{"formula": "reaction [Ru(H2O)6]²⁺ + C3H4N2 ⇌ [Ru(C3H4N2)(H2O)5]²⁺ + H2O in aqueous solution", "case": "ligand, in any protonation state: imidazole", "xc": "LC-ωPBE-D3(BJ)/SMD//B3LYP-D4 with no outer waters", "remark": "the same calculation in ωB97M-V/SMD missed its lab check; the method's mean absolute error on like measurements is 8.8 log units", "log10 of the stability constant at 25 °C": 10.8}
{"formula": "the aqueous equilibrium [Ga(H2O)6]³⁺ + H2NSO3⁻ ⇌ [Ga(H2NSO3)(H2O)5]²⁺ + H2O", "case": "ligand, in any protonation state: sulfamate", "xc": "ωB97M-V/SMD//B3LYP-D4 with 12 explicit outer waters plus a DLPNO-CCSD(T) correction found without them", "remark": "the same calculation in ωB97M-V/SMD missed its lab check; the method's mean absolute error on like measurements is 2.3 log units", "log10 of the stability constant at 25 °C": -0.9}
{"formula": "F⁻ binding to [TiF3(H2O)3]⁺ in water (giving [TiF4(H2O)2] + H2O)", "xc": "ωB97M-V/SMD//B3LYP-D4 with no outer waters", "remark": "this method missed its lab check; the method's mean absolute error on like measurements is 8.1 log units", "log10 of the stability constant at 25 °C": 25.9, "standard reaction free energy ΔG° at 25 °C [kJ/mol]": -148.0}
{"formula": "binding of C2H2O2S²⁻ to [Cu(H2O)4]⁺ in water to give [Cu(C2H2O2S)(H2O)2]⁻ and 2 H2O", "case": "ligand, in any protonation state: thioglycolate", "xc": "ωB97M-V/C-PCM//B3LYP-D4 with no outer waters", "remark": "the same calculation in ωB97M-V/SMD missed its lab check", "log10 of the stability constant at 25 °C": 20.3}
{"formula": "aqueous equilibrium [Bi(H2O)8]³⁺ + C6H5N3 ⇌ [Bi(C6H5N3)(H2O)8]³⁺", "case": "ligand, in any protonation state: benzotriazole", "xc": "PBE0-D3(BJ)/SMD//B3LYP-D4 with no outer waters", "remark": "the same calculation in ωB97M-V/SMD missed its lab check; the method's mean absolute error on like measurements is 8.8 log units", "log10 of the stability constant at 25 °C": -2.4}
{"formula": "the aqueous equilibrium [Co(H2O)6]³⁺ + C2H4NO2⁻ ⇌ [Co(C2H4NO2)(H2O)4]²⁺ + 2 H2O", "case": "ligand, in any protonation state: glycinate", "xc": "ωB97M-V/SMD//B3LYP-D4 with 12 explicit outer waters plus a DLPNO-CCSD(T) correction found without them", "remark": "the same calculation in ωB97M-V/SMD missed its lab check; the method's mean absolute error on like measurements is 2.3 log units", "log10 of the stability constant at 25 °C": 23.8}
{"formula": "aqueous equilibrium [Sc(H2O)7]³⁺ + C2H4O7P2⁴⁻ ⇌ [Sc(C2H5O7P2)(OH)(H2O)3]⁻ + 3 H2O", "case": "ligand, in any protonation state: 1-hydroxyethane-1,1-diphosphonate", "xc": "ωB97M-V/C-PCM//B3LYP-D4 with no outer waters", "remark": "the same calculation in ωB97M-V/SMD missed its lab check", "log10 of the stability constant at 25 °C": 74.8}
{"formula": "the aqueous equilibrium [HfCl3(H2O)5]⁺ + Cl⁻ ⇌ [HfCl4(H2O)2] + 3 H2O", "xc": "PBE0-D3(BJ)/SMD//B3LYP-D4 with 12 explicit outer waters", "remark": "the same calculation in ωB97M-V/SMD missed its lab check; the method's mean absolute error on like measurements is 2.2 log units", "log10 of the stability constant at 25 °C": 4.7}
{"formula": "aqueous-phase conversion of [CoCl5(H2O)]²⁻ to [CoCl6]³⁻ by uptake of Cl⁻ and loss of H2O", "xc": "LC-ωPBE-D3(BJ)/SMD//B3LYP-D4 with no outer waters", "remark": "the same calculation in ωB97M-V/SMD missed its lab check; the method's mean absolute error on like measurements is 8.8 log units; a closed shell was kept, though an open one is lower; a species may have a lower form", "log10 of the stability constant at 25 °C": -6.5}
{"formula": "the aqueous equilibrium [Cu(H2O)4]⁺ + CH3S⁻ ⇌ [Cu(CH3S)(H2O)2] + 2 H2O", "case": "ligand, in any protonation state: methanethiolate", "xc": "r2SCAN-D4/SMD//B3LYP-D4 with 12 explicit outer waters", "remark": "the same calculation in ωB97M-V/SMD missed its lab check; the method's mean absolute error on like measurements is 1.9 log units; a structure keeps a stray imaginary mode", "log10 of the stability constant at 25 °C": 12.9}
{"formula": "ligand exchange reaction [Al(H2O)6]³⁺ + C2H3O2⁻ → [Al(C2H3O2)(H2O)5]²⁺ + H2O in water", "case": "ligand, in any protonation state: acetate", "xc": "LC-ωPBE-D3(BJ)/SMD//B3LYP-D4 with no outer waters", "remark": "the same calculation in ωB97M-V/SMD missed its lab check; the method's mean absolute error on like measurements is 8.8 log units", "log10 of the stability constant at 25 °C": 13.8}
{"formula": "reaction [Co(H2O)6]²⁺ + CH5N ⇌ [Co(CH5N)(H2O)5]²⁺ + H2O in aqueous solution", "case": "ligand, in any protonation state: methylamine", "xc": "ωB97M-V/SMD//B3LYP-D4 with 12 explicit outer waters", "remark": "this method missed its lab check; the method's mean absolute error on like measurements is 1.8 log units", "log10 of the stability constant at 25 °C": 4.1, "standard reaction free energy ΔG° at 25 °C [kJ/mol]": -23.2}
{"formula": "ligand exchange reaction [Al(H2O)6]³⁺ + C2H4NO2⁻ → [Al(C2H5NO2)(OH)(H2O)4]²⁺ + H2O in water", "case": "ligand, in any protonation state: glycinate", "xc": "DLPNO-CCSD(T)/CBS//B3LYP-D4 plus ωB97M-V/SMD solvation with no outer waters", "remark": "the same calculation in ωB97M-V/SMD missed its lab check; the method's mean absolute error on like measurements is 9.5 log units", "log10 of the stability constant at 25 °C": 19.3}
{"formula": "aqueous equilibrium [Co(H2O)6]²⁺ + C2H4O7P2⁴⁻ ⇌ [Co(C2H4O7P2)(H2O)4]²⁻ + 2 H2O", "case": "ligand, in any protonation state: 1-hydroxyethane-1,1-diphosphonate", "xc": "ωB97M-V/SMD//B3LYP-D4 with 12 explicit outer waters", "remark": "this method missed its lab check; the method's mean absolute error on like measurements is 1.8 log units", "log10 of the stability constant at 25 °C": 16.0, "standard reaction free energy ΔG° at 25 °C [kJ/mol]": -91.6}
{"formula": "Cl⁻ coordination to aqueous [BiCl3(H2O)3] forming [BiCl4(H2O)2]⁻ with loss of H2O", "xc": "ωB97M-V/SMD//B3LYP-D4 with 12 explicit outer waters", "remark": "this method missed its lab check; the method's mean absolute error on like measurements is 1.8 log units", "log10 of the stability constant at 25 °C": 0.7, "standard reaction free energy ΔG° at 25 °C [kJ/mol]": -3.9}
{"formula": "aqueous complexation reaction Cu(HO2)(H2O)4⁺ + HO2⁻ = Cu(HO2)2(H2O)3⁰ + H2O", "case": "ligand, in any protonation state: peroxide", "xc": "r2SCAN-D4/SMD//B3LYP-D4 with 12 explicit outer waters", "remark": "the same calculation in ωB97M-V/SMD missed its lab check; the method's mean absolute error on like measurements is 1.9 log units", "log10 of the stability constant at 25 °C": 4.3}
{"formula": "the aqueous equilibrium [Ca(H2O)9]²⁺ + HPO4²⁻ ⇌ [Ca(HPO4)(H2O)7] + 2 H2O", "case": "ligand, in any protonation state: phosphate", "xc": "ωB97M-V/C-PCM//B3LYP-D4 with no outer waters", "remark": "the same calculation in ωB97M-V/SMD missed its lab check", "log10 of the stability constant at 25 °C": 17.6}
{"formula": "reaction [Ga(H2O)6]³⁺ + C4H5NO4²⁻ ⇌ [Ga(C4H5NO4)(H2O)3]⁺ + 3 H2O in aqueous solution", "case": "ligand, in any protonation state: iminodiacetate", "xc": "PBE0-D3(BJ)/SMD//B3LYP-D4 with no outer waters", "remark": "the same calculation in ωB97M-V/SMD missed its lab check; the method's mean absolute error on like measurements is 8.8 log units", "log10 of the stability constant at 25 °C": 35.0}
{"formula": "aqueous complexation reaction [Al(H2O)6]³⁺ + C6H8N3O2⁻ = [Al(C6H8N3O2)(H2O)3]²⁺ + 3 H2O", "case": "ligand, in any protonation state: L-histidinate", "xc": "PBE0-D3(BJ)/SMD//B3LYP-D4 with no outer waters", "remark": "the same calculation in ωB97M-V/SMD missed its lab check; the method's mean absolute error on like measurements is 8.8 log units", "log10 of the stability constant at 25 °C": 27.5}
{"formula": "reaction [Ce(H2O)8]³⁺ + C2O4²⁻ ⇌ [Ce(C2O4)(H2O)6]⁺ + 2 H2O in aqueous solution", "case": "ligand, in any protonation state: oxalate", "xc": "PBE0-D3(BJ)/SMD//B3LYP-D4 with no outer waters", "remark": "the same calculation in ωB97M-V/SMD missed its lab check; the method's mean absolute error on like measurements is 8.8 log units", "log10 of the stability constant at 25 °C": 14.2}
{"formula": "the aqueous equilibrium [Al(H2O)6]³⁺ + C2H3O3⁻ ⇌ [Al(C2H3O3)(H2O)4]²⁺ + 2 H2O", "case": "ligand, in any protonation state: glycolate", "xc": "ωB97M-V/SMD//B3LYP-D4 with no outer waters", "remark": "this method missed its lab check; the method's mean absolute error on like measurements is 8.1 log units", "log10 of the stability constant at 25 °C": 11.8, "standard reaction free energy ΔG° at 25 °C [kJ/mol]": -67.2}
{"formula": "the aqueous equilibrium [CoF4(H2O)2]⁻ + F⁻ ⇌ [CoF5(H2O)]²⁻ + H2O", "xc": "ωB97M-V/SMD//B3LYP-D4 with no outer waters", "remark": "this method missed its lab check; the method's mean absolute error on like measurements is 8.1 log units; a species may have a lower form", "log10 of the stability constant at 25 °C": 8.4, "standard reaction free energy ΔG° at 25 °C [kJ/mol]": -47.9}
{"formula": "the aqueous equilibrium [Cu(H2O)6]²⁺ + NCS⁻ ⇌ [Cu(NCS)(H2O)5]⁺ + H2O", "case": "ligand, in any protonation state: thiocyanate", "xc": "LC-ωPBE-D3(BJ)/SMD//B3LYP-D4 with no outer waters", "remark": "the same calculation in ωB97M-V/SMD missed its lab check; the method's mean absolute error on like measurements is 8.8 log units", "log10 of the stability constant at 25 °C": 9.2}
{"formula": "reaction [Ni(H2O)6]²⁺ + C8H4O4²⁻ ⇌ [Ni(C8H4O4)(H2O)5] + H2O in aqueous solution", "case": "ligand, in any protonation state: phthalate", "xc": "PBE0-D3(BJ)/SMD//B3LYP-D4 with 12 explicit outer waters", "remark": "the same calculation in ωB97M-V/SMD missed its lab check; the method's mean absolute error on like measurements is 2.2 log units", "log10 of the stability constant at 25 °C": 8.2}
{"formula": "Cl⁻ coordination to aqueous [PtCl4(H2O)2] forming [PtCl5(H2O)]⁻ with loss of H2O", "xc": "PBE0-D3(BJ)/SMD//B3LYP-D4 with no outer waters", "remark": "the same calculation in ωB97M-V/SMD missed its lab check; the method's mean absolute error on like measurements is 8.8 log units", "log10 of the stability constant at 25 °C": 13.6}
{"formula": "the aqueous equilibrium [Bi(H2O)8]³⁺ + C6H4O2²⁻ ⇌ [Bi(C6H4O2)(H2O)3]⁺ + 5 H2O", "case": "ligand, in any protonation state: catecholate", "xc": "ωB97M-V/SMD//B3LYP-D4 with 12 explicit outer waters plus a DLPNO-CCSD(T) correction found without them", "remark": "the same calculation in ωB97M-V/SMD missed its lab check; the method's mean absolute error on like measurements is 2.3 log units", "log10 of the stability constant at 25 °C": 27.2}
{"formula": "reaction [Sn(NH3)4]²⁺ + NH3 ⇌ [Sn(NH3)5]²⁺ in aqueous solution", "xc": "DLPNO-CCSD(T)/CBS//B3LYP-D4 plus ωB97M-V/SMD solvation with no outer waters", "remark": "the same calculation in ωB97M-V/SMD missed its lab check; the method's mean absolute error on like measurements is 9.5 log units", "log10 of the stability constant at 25 °C": -3.2}
{"formula": "aqueous equilibrium [Au(H2O)2]⁺ + SO4²⁻ ⇌ [Au(SO4)(H2O)]⁻ + H2O", "case": "ligand, in any protonation state: sulfate", "xc": "DLPNO-CCSD(T)/CBS//B3LYP-D4 plus ωB97M-V/SMD solvation with no outer waters", "remark": "the same calculation in ωB97M-V/SMD missed its lab check; the method's mean absolute error on like measurements is 9.5 log units", "log10 of the stability constant at 25 °C": 11.3}
{"formula": "Cu(H2O)4+ + NH2OH = Cu(NH2OH)(H2O)3+ + H2O (aqueous)", "case": "ligand, in any protonation state: hydroxylamine", "xc": "ωB97M-V/SMD//B3LYP-D4 with 12 explicit outer waters plus a DLPNO-CCSD(T) correction found without them", "remark": "the same calculation in ωB97M-V/SMD missed its lab check; the method's mean absolute error on like measurements is 2.3 log units", "log10 of the stability constant at 25 °C": 6.9}
{"formula": "aqueous equilibrium [Ce(H2O)9]⁴⁺ + HPO4²⁻ ⇌ [Ce(H2PO4)(OH)(H2O)6]²⁺ + 2 H2O", "case": "ligand, in any protonation state: phosphate", "xc": "ωB97M-V/C-PCM//B3LYP-D4 with no outer waters", "remark": "the same calculation in ωB97M-V/SMD missed its lab check", "log10 of the stability constant at 25 °C": 49.5}
{"formula": "Cl⁻ coordination to aqueous [InCl3(H2O)3] forming [InCl4(H2O)2]⁻ with loss of H2O", "xc": "r2SCAN-D4/SMD//B3LYP-D4 with 12 explicit outer waters", "remark": "the same calculation in ωB97M-V/SMD missed its lab check; the method's mean absolute error on like measurements is 1.9 log units", "log10 of the stability constant at 25 °C": 1.3}
{"formula": "reaction [Ba(H2O)9]²⁺ + NH3 ⇌ [Ba(NH3)(H2O)8]²⁺ + H2O in aqueous solution", "xc": "ωB97M-V/SMD//B3LYP-D4 with no outer waters", "remark": "this method missed its lab check; the method's mean absolute error on like measurements is 8.1 log units", "log10 of the stability constant at 25 °C": -1.2, "standard reaction free energy ΔG° at 25 °C [kJ/mol]": 6.9}